Simulation summary

Within LAK on r²SCAN geometries, an O atom (bonded to 3 Ga; 3.69 Å from the defect) at interstitial H (charge +1; as a hydroxyl; nearest metals Ga at 2.5 Å, Ga at 2.6 Å, In at 2.7 Å, In at 2.8 Å and In at 2.9 Å) in amorphous In-Ga-O with In:Ga = 2:1 (remark: such values missed their lab check; a learned potential made the glass) is found to have a quadrupole coupling C_Q of ¹⁷O of 5.01 MHz.
Within DFT-r2SCAN, an O atom (bonded to 1 In, 1 Ga and 2 Zn; 2.42 Å from the defect) at an O vacancy holding two H (charge 0; as two H on metals; the missing O was bonded to 2 Ga and 1 Zn; nearest metals Zn at 1.7 Å, Ga at 2.0 Å, Ga at 2.7 Å, Zn at 2.8 Å and Zn at 3.5 Å) in InGaZnO₄ (amorphous, low density, 5.24 g/cm³) (remark: such values missed their lab check; a learned potential made the glass; includes a lasting rearrangement of the glass) is found to have a quadrupole coupling C_Q of ¹⁷O of 1.20 MHz and a field-gradient asymmetry η of 0.63.
Within HSE06 on r²SCAN geometries, an O atom (bonded to 3 In; 3.95 Å from the defect) at interstitial H (charge +1; as a hydroxyl; nearest metals In at 2.6 Å, In at 2.7 Å, In at 2.8 Å, Ga at 3.0 Å and In at 3.2 Å) in a-InGaZnO (In:Ga:Zn = 10:1:1) (remark: such values missed their lab check; a learned potential made the glass) is found to have a quadrupole coupling C_Q of ¹⁷O of 6.07 MHz.
An O atom (bonded to 3 In and 1 Zn; 3.46 Å from the defect) at interstitial H (charge -1; as H on metal; nearest metals In at 1.7 Å, In at 1.9 Å, In at 2.7 Å, In at 2.8 Å and In at 3.4 Å) in amorphous In-Zn-O with In:Zn = 1:1 was studied in HSE06 on r²SCAN geometries (remark: such values missed their lab check; a learned potential made the glass; usually not the lowest form at this charge), where its quadrupole coupling C_Q of ¹⁷O equals -1.33 MHz.